compound; space group; case; method; remark; result
the reaction CH3NHCH2* → CH3NHCH* + H* on Ir(111); -; -; harmonic transition-state theory on RPBE//rev-vdW-DF2; -; "log10 of the forward rate constant in s⁻¹ (200 °C) 8.3; log10 of the forward rate constant in s⁻¹ (300 °C) 9.1; log10 of the forward rate constant in s⁻¹ (400 °C) 9.7; log10 of the backward rate constant in s⁻¹ (300 °C, per site at unit coverages) 7.2"
orthorhombic PtSi; Pnma; substitutional nickel impurity at the platinum site; r2SCAN + defect scattering theory; "not checked against measurements; the crystal distorts easily, so it may depend on the cell; spin-orbit coupling would change it"; residual resistivity in the dilute limit (averaged over directions) 4.54 μΩ cm per at.%
methylated amorphous SiO2 (a model of SiOCH), with 2.8 Si-CH3 and 1.4 OH per nm²; -; "reaction Ru(tmm)(CO)3 → Ru(tmm)(CO)2* + CO (Ru(tmm)(CO)3 = tricarbonyl(trimethylenemethane)ruthenium) at a full inhibitor layer of butanoic acid (bound by nPrCOOH + OH* → C4H7O2* + H2O; 0.7 per nm²), 1.45 nm² cell, gas at 10 Pa"; transition-state theory on r2SCAN+rVV10; "not checked against measurements; an unconfirmed saddle; one patch of a glass that a learned potential made; the slab may have a lower form; with estimated vibrations"; "log10 of the net rate per site in s⁻¹, ignoring competing reactions (150 °C) -15.4; log10 of the net rate per site in s⁻¹, ignoring competing reactions (250 °C) -12.6; log10 of the net rate per site in s⁻¹, ignoring competing reactions (350 °C) -10.7"
interstitial O at the metastable form of the coincidence interface of Al-terminated θ-CuAl2(001) with Ta-terminated WC-type TaN(0001); -; most stable interstitial site, one solute atom per 1.08 nm², matched at 3:15 surface cells, rotated by 15°, TaN strained by 0.1% and -3.7%; r2SCAN; "not checked against measurements; an idealized interface, with no sites tried inside the TaN; the clean interface may be only metastable"; segregation energy from an interstitial site in bulk CuAl2 (negative if bound) -0.58 eV
4H-SiC; P63mc; interstitial F next to interstitial O, 4H polytype, charge +1, on the C site with 4 Si at 1.88 to 1.90 Å; r2SCAN; such values missed their lab check; "initial-state Si 2p binding-energy shift from the perfect crystal (one atom 3.0 Å from the defect's centre) 0.51 eV; initial-state Si 2p binding-energy shift from the perfect crystal (one atom 3.1 Å from the defect's centre) 0.52 eV; initial-state C 1s binding-energy shift from the perfect crystal (mean over 2 atoms 3.1 Å from the defect's centre) 0.68 eV; initial-state C 1s binding-energy shift from the perfect crystal (mean over 2 atoms 3.5 Å from the defect's centre) 0.39 eV; initial-state C 1s binding-energy shift from the perfect crystal (one atom 3.8 Å from the defect's centre) 0.90 eV; initial-state Si 2p binding-energy shift from the perfect crystal (one atom 5.5 Å from the defect's centre) 0.53 eV"
niobium–mercury neutral-atom pair in isolation; -; lowest electronic state found, classical scattering by the repulsive part of the potential, by centre-of-mass energy; scalar-relativistic CCSD(T); not checked against measurements; "momentum-transfer cross section (at 100 eV) 5.45 Å²; momentum-transfer cross section (at 300 eV) 3.50 Å²"
gas-phase formation of IrCl(CO)4 and AlHCl2 from IrH(CO)4 and AlCl3 via ligand exchange; -; -; collision-limit rate theory on CCSD(T)//ωB97X-D3(BJ); "not checked against measurements; no saddle was found, and the real rate may be far lower; one step's saddle wasn't found in DFT"; "log10 of an upper bound on the rate constant in cm³ molecule⁻¹ s⁻¹ (100 °C, high-pressure limit) -30.4; log10 of an upper bound on the rate constant in cm³ molecule⁻¹ s⁻¹ (200 °C, high-pressure limit) -25.9; log10 of an upper bound on the rate constant in cm³ molecule⁻¹ s⁻¹ (300 °C, high-pressure limit) -22.9; log10 of an upper bound on the rate constant in cm³ molecule⁻¹ s⁻¹ (400 °C, high-pressure limit) -20.8"
slab model of the orthorhombic Pca21 Hf0.5Zr0.5O2 (101) surface (free-standing, 8 cation layers); -; polar axis c, Hf and Zr in alternate planes, at +3% biaxial strain, with 1 × (OH⁻ added on the positive face and H⁺ added on the negative face) per 39 Å² cell; r2SCAN+rVV10; not checked against measurements; "effective coordination number in cation layer 1 (counted from the polarization's positive face) 5.6; effective coordination number in cation layer 2 (counted from the polarization's positive face) 6.1; effective coordination number in cation layer 3 (counted from the polarization's positive face) 6.7; effective coordination number in cation layer 4 (counted from the polarization's positive face) 6.6; effective coordination number in cation layer 5 (counted from the polarization's positive face) 6.6; effective coordination number in cation layer 6 (counted from the polarization's positive face) 6.5"
β-Si3N4; -; complex of the hydrogen interstitial and a substitutional phosphorus impurity at the silicon site, in its lowest form at each charge; r2SCAN; "the pair may not be bound; not checked against measurements"; "lowest principal value of the elastic dipole (positive if it expands the crystal) (charge +2, Fermi level at the valence band top) -3.7 eV; middle principal value of the elastic dipole (positive if it expands the crystal) (charge +2, Fermi level at the valence band top) -0.4 eV; highest principal value of the elastic dipole (positive if it expands the crystal) (charge +2, Fermi level at the valence band top) 1.3 eV"
uncovered (111) face of copper; -; "band of the skeletal bend at CH bonded to two C (mixed with the skeletal bend at CH bonded to two C and Cu; skeletal bend at C bonded to two C and N; the 5th highest in wavenumber of 5 such; one mode per cell) at the reacting site after the step aniline → NHPh* + H* (aniline dissociates at a bond to H), 0.9 nm² cell"; PBEsol; "such values missed their lab check in r2SCAN+rVV10; the product may have lower forms"; harmonic wavenumber 391 cm-1
a-Al2O3 with OH coverage of 7.2 nm⁻²; -; "C atom (bonded to O and 2 C; one of 2 alike) of intact adsorbed acetylacetone (enol), coverage 0.90 per nm²"; PBEsol ΔSCF on r2SCAN+rVV10 geometries; "one small patch, and a learned potential made the glass; the surface is metastable, as it has a lower form; less sure, as electrons probably drifted into a level that the hole pulls down"; core-level C 1s binding energy (from the vacuum level of the adsorbate-free surface, calibrated to one measured line) 292.92 eV
Ru substituting for one Mo atom at a depth of 2.4 Å in Si-terminated hexagonal MoSi2(10-11); -; -; rev-vdW-DF2; this method missed its lab check on pure metals; "substitution energy (Ru taken from solid Ru, Mo returned to solid Mo) -0.26 eV; segregation energy (from the like site 4.6 Å deep, negative if this site is favored) -0.46 eV"
polar orthorhombic ZrO2 with Ce substituting for 6.25% of the cations; -; (111) film at +1% biaxial strain, one quasi-random Zr30Ce2O64 cell; r2SCAN+rVV10; -; "density 6.027 g/cm³; effective polar phonon frequency 288 cm-1"
cubic (B1) AlN with 8.33% cation-site Mg and 8.33% anion-site O substitution; -; stress-free, one quasi-random Al44Mg4N44O4 cell; PBEsol; not checked against measurements; lattice constant a 4.063 Å
low-density a-InGaZnO4 (ρ = 5.53 g/cm³); -; "In atom (bonded to 4 O; to 5 O without the defect; 2.83 Å from the defect) at an O vacancy holding one H (charge +1; as H on metal; the missing O was bonded to 3 In and 1 Zn; nearest metals In at 1.8 Å, In at 2.5 Å, In at 2.8 Å, In at 2.9 Å and Zn at 3.0 Å)"; LAK on r2SCAN geometries; "such values missed their lab check, which had only other elements; a learned potential made the glass; the sign means little, as η is near 1"; quadrupole coupling C_Q of ¹¹⁵In -185 MHz
wurtzite AlN with Sc on 8.33% of the cation sites; -; (0001) film at +1% biaxial strain, one quasi-random Al44Sc4N48 cell, uniform polarization reversal through the layered hexagonal structure; PBEsol; -; spontaneous polarization (half the charge switched along c) 122.8 μC/cm²
gaseous CHClBrI; -; name: bromochloroiodomethane; ωB97X-D3(BJ); -; "Hirshfeld charge on the C atom -0.06 e; Hirshfeld charge on the H atom 0.07 e; Hirshfeld charge on the Cl atom -0.02 e; Hirshfeld charge on the Br atom -0.01 e; Hirshfeld charge on the I atom 0.03 e"
reaction AlH(acac)* → AlH* + acac* on Al-terminated θ-CuAl2(001); -; acac: acetylacetonate; optB88-vdW//rev-vdW-DF2; "this method puts whole depositions too far uphill; the surface itself rearranges"; reaction energy (each species adsorbed separately) 0.35 eV
SiO2 on (001)-oriented Si0.75Ge0.25 strained to match the silicon lattice; -; "O atom (bonded to 1 H at 0.97 Å and 2 Si at 1.73 to 1.89 Å; bonded to the added H; 0.9 Å into the amorphous SiO2 from the interface) at interstitial H (charge +1; 1.4 Å into the amorphous SiO2 from the interface) in a stack"; HSE06 ΔSCF; "atoms' shifts narrowly missed their lab check; one small model of the interface; the alloy is an ordered stand-in"; core-level O 1s binding-energy shift (relative to the mean line inside the amorphous SiO2 without the defect) 2.41 eV
Al(C2H5)I* → AlI* + C2H5* on Al/Sc-terminated Al3Sc(111); -; -; rev-vdW-DF2; this method puts whole depositions too far uphill; reaction energy (each species adsorbed separately) 0.34 eV
(10-10) surface of AlN with one NH2 group bonded to each outermost aluminum and one hydrogen atom to each outermost nitrogen; -; band of the scissor of NH2 bonded to Al and Hf (one mode per cell) at the reacting site after the step N-H* + Hf(NMe2)4 → N-Hf(NMe2)3* + HNMe2, 0.9 nm² cell; PBEsol; "not checked against measurements; the product may have lower forms; rough, from few k-points"; infrared intensity (per cell, summed over both in-plane directions) 32 km/mol
o-HfO2; Pca21; oxygen–hafnium divacancy, charge -3, spin 1/2, on the O site with 3 Hf at a mean 2.10 Å, about C1 symmetry, nucleus: Hf with 6 O at 2.01 to 2.24 Å, 3.5 Å from the atom with the most spin; r2SCAN on HSE06 geometries; "hardly checked against measurements for such a metal; the electron may be partly the host's own; the orbital term is left out, and may be large; the isotropic part lacks core polarization"; "isotropic ¹⁷⁷Hf hyperfine coupling a 151 MHz; axial ¹⁷⁷Hf hyperfine coupling b (A∥ = a + 2b) 12.0 MHz"
gaseous CF2ClCF2Cl; -; name: 1,2-dichlorotetrafluoroethane; PBE0-D3(BJ)//ωB97X-D3(BJ); "not checked against measurements; DFT may falsely share the charge between the ion's pieces"; adiabatic ionization energy (the cation is much stretched) 11.22 eV
HF adsorbed on Si0.5Ge0.5(100), with OH on each dimer's Si and H on its Ge, on alternate sides of the row; -; coverage 0.82 per nm², intact; r2SCAN+rVV10; one random arrangement of the alloy; "net Bader charge on the adsorbate -0.06 e; vacuum level shift on adsorption 0.08 eV"